We ran CCSD(T)//ωB97X-D3(BJ) on the polar dissociation of an isolated SiHF3 molecule to SiHF2⁺ and F⁻ by electron impact (remark: not checked against measurements) and found that its thermodynamic energy threshold E_thr at 0 K is 12.07 eV.

We ran B2GP-PLYP-D3(BJ)//ωB97X-D3(BJ) on the ionizing collision of an electron with a free SiH2F2 molecule producing SiHF2 + H⁺ + 2e (remark: not checked against measurements) and found that its thermodynamic energy threshold E_thr at 0 K is 17.58 eV.

We ran r²SCAN-D4//ωB97X-D3(BJ) on the dissociative attachment of a free electron to RhOI2 (gas phase, products RhI2⁻ and O) (remark: not checked against measurements) and found that its thermodynamic energy threshold E_thr at 0 K is 0.85 eV.

We ran r²SCAN-D4//ωB97X-D3(BJ) on the gas-phase ion-pair formation e⁻ + SnMe(NH2) → Sn(NH2)⁺ + CH3⁻ + e⁻ (remark: not checked against measurements) and found that its thermodynamic energy threshold E_thr at 0 K is 9.10 eV.

We ran ωB97M-V//ωB97X-D3(BJ) on the gas-phase ion-pair formation e⁻ + SnCl4(NHMe2) → SnCl4⁻ + HNMe2⁺ + e⁻ (remark: not checked against measurements) and found that its thermodynamic energy threshold E_thr at 0 K is 6.60 eV.

We ran ωB97M-V//ωB97X-D3(BJ) on the gas-phase ion-pair formation e⁻ + Rh(C5Me5)(C2H4) → Rh(C5Me5)⁻ + C2H4⁺ + e⁻ (remark: not checked against measurements) and found that its thermodynamic energy threshold E_thr at 0 K is 11.66 eV.

When the gas-phase dissociative ionization e⁻ + InMe(nBu) → InMe⁺ + nBu + 2 e⁻ is calculated with ωB97M-V//ωB97X-D3(BJ) (remark: not checked against measurements), the thermodynamic energy threshold E_thr at 0 K is 8.34 eV.

When the gas-phase electron-impact dissociative ionization e + RuO3F2 → RuO2F2⁺ + O + 2e is calculated with CCSD(T)//ωB97X-D3(BJ) (remark: not checked against measurements; some of this molecule's thresholds have a large triples correction), the thermodynamic energy threshold E_thr at 0 K is 12.79 eV.

We ran PBE0-D3(BJ)//ωB97X-D3(BJ) on the gas-phase dissociative electron attachment e⁻ + In(NEtMe)2 → In(NEtMe)⁻ + NEtMe (remark: not checked against measurements) and found that its thermodynamic energy threshold E_thr at 0 K is 0.41 eV.

When the gas-phase dissociative electron attachment e⁻ + AsH2Cl → AsH2 + Cl⁻ is calculated with CCSD(T)//ωB97X-D3(BJ) (remark: not checked against measurements), the thermodynamic energy threshold E_thr at 0 K is -0.45 eV.

We ran r²SCAN-D4//ωB97X-D3(BJ) on the dissociative attachment of a free electron to GaF2Br (gas phase, products GaF2⁻ and Br) (remark: not checked against measurements) and found that its thermodynamic energy threshold E_thr at 0 K is 0.78 eV.

We ran r²SCAN-D4//ωB97X-D3(BJ) on the gas-phase dissociative electron attachment e⁻ + Al(CH2SiMe3)Cl2 → Al(CH2SiMe3)Cl + Cl⁻ (remark: not checked against measurements) and found that its thermodynamic energy threshold E_thr at 0 K is 1.46 eV.

When the gas-phase dissociative electron attachment e⁻ + MoCl2(NCMe) → MoCl(NCMe)⁻ + Cl (NCMe: acetonitrile) is calculated with ωB97M-V//ωB97X-D3(BJ) (remark: not checked against measurements; spin-contaminated), the thermodynamic energy threshold E_thr at 0 K is 3.51 eV.

When free-electron attachment to gas-phase Si(SiH3) producing the atomic silicon anion and neutral SiH3 is calculated with r²SCAN-D4//ωB97X-D3(BJ) (remark: not checked against measurements), the thermodynamic energy threshold E_thr at 0 K is 0.89 eV.

We ran B2GP-PLYP-D3(BJ)//ωB97X-D3(BJ) on the gas-phase dissociative ionization e⁻ + ZnEtBr → ZnEt + Br⁺ + 2 e⁻ (remark: not checked against measurements) and found that its thermodynamic energy threshold E_thr at 0 K is 15.71 eV.

When the polar dissociation of an isolated SiFBr3 molecule to SiBr3⁺ and F⁻ by electron impact is calculated with B2GP-PLYP-D3(BJ)//ωB97X-D3(BJ) (remark: not checked against measurements), the thermodynamic energy threshold E_thr at 0 K is 10.53 eV.

When the gas-phase dissociative ionization e⁻ + PH3 → PH2⁺ + H + 2 e⁻ is calculated with r²SCAN-D4//ωB97X-D3(BJ) (remark: not checked against measurements), the thermodynamic energy threshold E_thr at 0 K is 13.51 eV.

When the gas-phase dissociative electron attachment e⁻ + HiPr-fmd → iPr-fmd⁻ + H (parent molecule: N,N'-diisopropylformamidine) is calculated with PBE0-D3(BJ)//ωB97X-D3(BJ) (remark: not checked against measurements), the thermodynamic energy threshold E_thr at 0 K is 2.09 eV.

We ran r²SCAN-D4//ωB97X-D3(BJ) on the gas-phase electron-impact dissociative ionization NiO(OH) + e⁻ → OH⁺ + NiO + 2e⁻ (remark: not checked against measurements) and found that its thermodynamic energy threshold E_thr at 0 K is 16.53 eV.

We ran r²SCAN-D4//ωB97X-D3(BJ) on the gas-phase dissociative ionization e⁻ + SnMe2(NH2)2 → SnMe(NH2)2 + CH3⁺ + 2 e⁻ (remark: not checked against measurements) and found that its thermodynamic energy threshold E_thr at 0 K is 12.63 eV.

We ran ωB97M-V//ωB97X-D3(BJ) on the gas-phase electron-impact dissociative ionization e + BeBr2 → BeBr⁺ + Br + 2e (remark: not checked against measurements) and found that its thermodynamic energy threshold E_thr at 0 K is 13.22 eV.

When the I⁻ + Pd channel in DEA to gaseous PdI is calculated with r²SCAN-D4//ωB97X-D3(BJ) (remark: not checked against measurements; includes a large, rough spin-orbit shift), the thermodynamic energy threshold E_thr at 0 K is -0.58 eV.

We ran r²SCAN-D4//ωB97X-D3(BJ) on the gas-phase electron-impact dissociative ionization Y(OH)3 + e⁻ → OH⁺ + Y(OH)2 + 2e⁻ (remark: not checked against measurements) and found that its thermodynamic energy threshold E_thr at 0 K is 18.14 eV.

When the gas-phase ion-pair formation e⁻ + pyridazine → C4H3N2⁺ (SMILES [c]1ccnnc1) + H⁻ + e⁻ is calculated with PBE0-D3(BJ)//ωB97X-D3(BJ) (remark: not checked against measurements), the thermodynamic energy threshold E_thr at 0 K is 12.34 eV.

We ran ωB97M-V//ωB97X-D3(BJ) on the polar dissociation of an isolated TaHCl3 molecule to TaCl3⁺ and H⁻ by electron impact (remark: not checked against measurements) and found that its thermodynamic energy threshold E_thr at 0 K is 9.72 eV.

We ran r²SCAN-D4//ωB97X-D3(BJ) on the gas-phase dissociative electron attachment e⁻ + Mo(acac) → Mo⁻ + acac (acac: acetylacetonato) (remark: not checked against measurements; a ground state's spin is unsure) and found that its thermodynamic energy threshold E_thr at 0 K is 2.73 eV.

When the gas-phase dissociative electron attachment e⁻ + ZnMe(tBu) → Zn(tBu) + CH3⁻ is calculated with ωB97M-V//ωB97X-D3(BJ) (remark: not checked against measurements), the thermodynamic energy threshold E_thr at 0 K is 2.94 eV.

We ran PBE0-D3(BJ)//ωB97X-D3(BJ) on the gas-phase electron-impact dissociative ionization PtBr(CO) + e⁻ → CO⁺ + PtBr + 2e⁻ (remark: not checked against measurements) and found that its thermodynamic energy threshold E_thr at 0 K is 16.74 eV.

When the gas-phase dissociative electron attachment e⁻ + SnH2(NCMe) → SnH(NCMe)⁻ (as loosely held pieces) + H (NCMe: acetonitrile) is calculated with CCSD(T)//ωB97X-D3(BJ) (remark: not checked against measurements), the thermodynamic energy threshold E_thr at 0 K is 1.56 eV.

We ran ωB97M-V//ωB97X-D3(BJ) on dissociative electron attachment to gas-phase TiCl4(CO) producing TiCl4⁻ and CO (remark: not checked against measurements; far from the other functionals) and found that its thermodynamic energy threshold E_thr at 0 K is -3.12 eV.

When the gas-phase dissociative ionization e⁻ + Se(NH2)(NEtMe) → Se(NEtMe) + NH2⁺ + 2 e⁻ is calculated with PBE0-D3(BJ)//ωB97X-D3(BJ) (remark: not checked against measurements), the thermodynamic energy threshold E_thr at 0 K is 13.22 eV.

When the gas-phase dissociative electron attachment e⁻ + Te(iPr)F → TeF⁻ + iPr is calculated with r²SCAN-D4//ωB97X-D3(BJ) (remark: not checked against measurements), the thermodynamic energy threshold E_thr at 0 K is -0.11 eV.